First-principles data

Si-Br bond scission by HF in the halogen-etched Si model cluster SiH(SiH3)2-Br in water, 3 further explicit waters, etchant at 1 mol/L, direct path with no adduct | LC-ωPBE-D3(BJ)/SMD//B3LYP-D4 (remark: this method missed its lab check; rough, as its top isn't a saddle) | ΔG‡(25 °C, largest rise from reactants or any earlier minimum): 31.5 kJ mol⁻¹ | lg(k/s⁻¹) per bond from Eyring theory at 25 °C and c(etchant) = 1 mol/L: 7.3
aqueous cleavage of the Ge-O bond of Ge(OH)3-OSiH3 (a cluster model of SiGe's oxide) by HF2⁻ with NH4⁺, 3 further explicit waters, etchant at 1 mol/L, its parts already together, associative path | LC-ωPBE-D3(BJ)/SMD//B3LYP-D4 (remark: this method missed its lab check; the vibrations don't confirm a saddle) | ΔG‡(25 °C, largest rise from reactants or any earlier minimum): 33.7 kJ mol⁻¹ | log10(k_Eyring/s⁻¹) per bond at 25 °C with 1 mol/L pre-associated etchant: 6.9
F⁻-induced scission of the Al–O bond of Al(OH)2(H2O)-OSi(OH)3 (a model cluster for Al silicate) in water, 3 further explicit waters, etchant at 1 mol/L, a path on which the metal first binds the new group | r2SCAN-D4/SMD//B3LYP-D4 (remark: this method missed its lab check; the metal has fewer neighbors than in many solids, so may react far more easily than its film; the metal may hold too few waters; ωB97M-V's barriers on metals are below measured ones; forms with a further bridge, which can be much lower, were left out) | ΔG‡(25 °C, largest rise from reactants or any earlier minimum): 53.6 kJ mol⁻¹ | lg(k/s⁻¹) per bond from Eyring theory at 25 °C and c(etchant) = 1 mol/L: 3.4
the aqueous cleavage of the Si-N bond of Si(OH)3-NH2 (a cluster model of silicon nitride) by F⁻ with NH4⁺, 3 further explicit waters, etchant at 1 mol/L, its parts already together, associative path | PBE0-D3(BJ)/SMD//B3LYP-D4 (remark: this method missed its lab check; ωB97M-V's Si-N barriers are far below those from measured etch rates) | ΔG‡(25 °C, largest rise from reactants or any earlier minimum): 42.4 kJ mol⁻¹ | log10(k_Eyring/s⁻¹) per bond at 25 °C with 1 mol/L pre-associated etchant: 5.4
aqueous cleavage of the Ge-O bond of GeH(GeH3)2-OH (a cluster model of germanium) by F⁻, 3 further explicit waters, etchant at 1 mol/L, an alternative to the lowest path found, associative path | ωB97M-V/C-PCM//B3LYP-D4 (remark: this method missed its lab check; rough, as a constrained structure stands in for a saddle) | ΔG‡(25 °C, largest rise from reactants or any earlier minimum): 82.0 kJ mol⁻¹
the aqueous cleavage of the Si-N bond of Si(NHSiH3)2(NH2)-NH2 (a cluster model of silicon nitride) by OH⁻, 3 further explicit waters, etchant at 1 mol/L, associative path | ωB97M-V/SMD//B3LYP-D4 (remark: this method missed its lab check; ωB97M-V's Si-N barriers are far below those from measured etch rates) | ΔG‡(25 °C, largest rise from reactants or any earlier minimum): 59.1 kJ mol⁻¹ | lg(k/s⁻¹) per bond from Eyring theory at 25 °C and c(etchant) = 1 mol/L: 2.4 | log_10 of the per-bond second-order Eyring rate constant (M⁻¹ s⁻¹) at 25 °C in the dilute limit: 2.4
the aqueous cleavage of the Ge-Ge bond of GeH2F-GeH3 (a cluster model of germanium) by HF2⁻, 3 further explicit waters, etchant at 1 mol/L, associative path | ωB97M-V/C-PCM//B3LYP-D4 (remark: this method missed its lab check; ωB97M-V's barriers for Ge and SiGe are far above those from measured etch rates) | ΔG‡(25 °C, largest rise from reactants or any earlier minimum): 126.8 kJ mol⁻¹ | lg(k/s⁻¹) per bond from Eyring theory at 25 °C and c(etchant) = 1 mol/L: -9.4
cleavage of the Ge–Si bond by HF in water for the GeH(SiH3)F-SiH3 cluster model of SiGe, 3 further explicit waters, etchant at 1 mol/L, associative path | r2SCAN-D4/SMD//B3LYP-D4 (remark: this method missed its lab check; ωB97M-V's barriers for Ge and SiGe are far above those from measured etch rates) | ΔG‡(25 °C, largest rise from reactants or any earlier minimum): 148.0 kJ mol⁻¹ | lg(k/s⁻¹) per bond from Eyring theory at 25 °C and c(etchant) = 1 mol/L: -13.1
the aqueous cleavage of the Ge-H bond of Ge(GeH3)(OH)2-H (a cluster model of germanium) by F⁻, 3 further explicit waters, etchant at 1 mol/L, associative path | PBE0-D3(BJ)/SMD//B3LYP-D4 (remark: this method missed its lab check; ωB97M-V's barriers for Ge and SiGe are far above those from measured etch rates) | ΔG‡(25 °C, largest rise from reactants or any earlier minimum): 137.0 kJ mol⁻¹ | lg(k/s⁻¹) per bond from Eyring theory at 25 °C and c(etchant) = 1 mol/L: -11.2
attack of two HF molecules in water that cleaves the Si–O bond of Si(OH)3-OSi(OH)3 (a molecular model of SiO2), 3 further explicit waters, etchant at 1 mol/L, its parts already together, associative path | LC-ωPBE-D3(BJ)/SMD//B3LYP-D4 (remark: this method missed its lab check) | ΔG‡(25 °C, largest rise from reactants or any earlier minimum): 56.2 kJ mol⁻¹ | log10(k_Eyring/s⁻¹) per bond at 25 °C with 1 mol/L pre-associated etchant: 3.0
HF-assisted hydrolysis of the Si–N bond in the silicon nitride cluster model SiF3-NHSiH3 in aqueous solution, 3 further explicit waters, etchant at 1 mol/L, an alternative to the lowest path found, associative path | DLPNO-CCSD(T)/CBS//B3LYP-D4 plus ωB97M-V/SMD solvation (remark: this method missed its lab check; rough, as a constrained structure stands in for a saddle; ωB97M-V's Si-N barriers are far below those from measured etch rates) | ΔG‡(25 °C, largest rise from reactants or any earlier minimum): 74.6 kJ mol⁻¹
wet-etch step in which aqueous HF2⁻ and NH4⁺ together break the Si-O bond of the SiO2 model SiF3-OSiH3, 3 further explicit waters, etchant at 1 mol/L, its parts already together, an alternative to the lowest path found, associative path | ωB97M-V/SMD//B3LYP-D4 (remark: this method missed its lab check) | ΔG‡(25 °C, largest rise from reactants or any earlier minimum): 22.1 kJ mol⁻¹
B(OH)2-OSi(OH)3 + NH3 reaction in water (B–O cleavage, borosilicate glass cluster model), 3 further explicit waters, etchant at 1 mol/L, an alternative to the lowest path found, associative path | ωB97M-V/C-PCM//B3LYP-D4 (remark: this method missed its lab check) | ΔG‡(25 °C, largest rise from reactants or any earlier minimum): 103.1 kJ mol⁻¹
hydrolysis of the Si–O bond in the SiO2 cluster model Si(OH)2F-OSiH3 by H2O in aqueous solution, 3 further explicit waters, in pure water, an alternative to the lowest path found, associative path | r2SCAN-D4/SMD//B3LYP-D4 (remark: this method missed its lab check) | ΔG‡(25 °C, largest rise from reactants or any earlier minimum): 55.2 kJ mol⁻¹
the aqueous cleavage of the Si-C bond of Si(OSiH3)2(OH)-CH3 (a cluster model of a low-k organosilicate) by HF2⁻, 3 further explicit waters, etchant at 1 mol/L, associative path | r2SCAN-D4/SMD//B3LYP-D4 (remark: this method missed its lab check) | ΔG‡(25 °C, largest rise from reactants or any earlier minimum): 144.9 kJ mol⁻¹ | lg(k/s⁻¹) per bond from Eyring theory at 25 °C and c(etchant) = 1 mol/L: -12.6
the aqueous cleavage of the Si-O bond of Si(OH)2F-OSiH3 (a cluster model of SiO2) by two HF, 3 further explicit waters, etchant at 1 mol/L, its parts already together, an alternative to the lowest path found, associative path | LC-ωPBE-D3(BJ)/SMD//B3LYP-D4 (remark: this method missed its lab check) | ΔG‡(25 °C, largest rise from reactants or any earlier minimum): 55.3 kJ mol⁻¹
the aqueous cleavage of the In-Sb bond of In(OH)2(H2O)-SbH2 (a cluster model of InSb) by HCl, 3 further explicit waters, etchant at 1 mol/L, its parts already together, an alternative to the lowest path found, a path on which the metal first binds the new group | ωB97M-V/SMD//B3LYP-D4 (remark: this method missed its lab check; the vibrations don't confirm a saddle; the metal has fewer neighbors than in many solids, so may react far more easily than its film; the metal may hold too few waters; ωB97M-V's barriers on metals are below measured ones) | ΔG‡(25 °C, largest rise from reactants or any earlier minimum): 145.3 kJ mol⁻¹
aqueous cleavage of the B-N bond of B(OH)2-NHB(NH2)2 (a cluster model of boron nitride) by water (helped by H3PO4), 3 further explicit waters, etchant at 1 mol/L, an alternative to the lowest path found, associative path | ωB97M-V/SMD//B3LYP-D4 (remark: this method missed its lab check) | ΔG‡(25 °C, largest rise from reactants or any earlier minimum): 45.5 kJ mol⁻¹
aqueous Ge(OH)3-F + OH⁻ reaction (Ge-F bond broken), 3 further explicit waters, etchant at 1 mol/L, associative path | LC-ωPBE-D3(BJ)/SMD//B3LYP-D4 (remark: this method missed its lab check) | ΔG‡(25 °C, largest rise from reactants or any earlier minimum): 26.6 kJ mol⁻¹ | lg(k/s⁻¹) per bond from Eyring theory at 25 °C and c(etchant) = 1 mol/L: 8.1
rupture of the Si–N linkage of Si(NH2)3–NHSi(NH2)3 (a molecular model of silicon nitride) by HF and H3O⁺ acting together in water, 3 further explicit waters, etchant at 1 mol/L, its parts already together, associative path | ωB97M-V/C-PCM//B3LYP-D4 (remark: this method missed its lab check; probably overstates the barrier, as another protonated group would leave first; ωB97M-V's Si-N barriers are far below those from measured etch rates) | ΔG‡(25 °C, largest rise from reactants or any earlier minimum): 59.3 kJ mol⁻¹ | log10(k_Eyring/s⁻¹) per bond at 25 °C with 1 mol/L pre-associated etchant: 2.4
aqueous cleavage of the Sn-O bond of Sn(CH3)(OH)2-OSn(OH)2CH3 (a cluster model of a tin-oxo resist) by OH⁻, 3 further explicit waters, etchant at 1 mol/L, hydrolysis | r2SCAN-D4/SMD//B3LYP-D4 (remark: this method missed its lab check; rough, as its top isn't a saddle; the metal has fewer neighbors than in many solids, so may react far more easily than its film; the metal may hold too few waters; ωB97M-V's barriers on metals are below measured ones; forms with a further bridge, which can be much lower, were left out) | ΔG‡(25 °C, largest rise from reactants or any earlier minimum): 33.1 kJ mol⁻¹ | lg(k/s⁻¹) per bond from Eyring theory at 25 °C and c(etchant) = 1 mol/L: 7.0
hydrolysis of the Si-Si bond in Si(OH)3-SiH3 (a cluster model of silicon) in aqueous solution, 3 further explicit waters, in pure water, an alternative to the lowest path found, associative path | LC-ωPBE-D3(BJ)/SMD//B3LYP-D4 (remark: this method missed its lab check) | ΔG‡(25 °C, largest rise from reactants or any earlier minimum): 117.0 kJ mol⁻¹
SiF3-OSiH3 + NH4⁺/F⁻ (aqueous Si–O cleavage, SiO2 cluster model), 3 further explicit waters, etchant at 1 mol/L, its parts already together, associative path | ωB97M-V/C-PCM//B3LYP-D4 (remark: this method missed its lab check) | ΔG‡(25 °C, largest rise from reactants or any earlier minimum): 39.0 kJ mol⁻¹ | log10(k_Eyring/s⁻¹) per bond at 25 °C with 1 mol/L pre-associated etchant: 6.0
the aqueous cleavage of the Si-C bond of Si(OH)3-CH3 (a cluster model of a low-k organosilicate) by HF, 3 further explicit waters, etchant at 1 mol/L, an alternative to the lowest path found, associative path | ωB97M-V/C-PCM//B3LYP-D4 (remark: this method missed its lab check) | ΔG‡(25 °C, largest rise from reactants or any earlier minimum): 176.2 kJ mol⁻¹